crystal; case; functional; density of states N(E) averaged over approximately EF ± 0.4 eV [states/eV per atom]
A15 Nb₃Te; substitutional N impurity at the Te site (NTe), 1 out of 8; HSE06; 0.394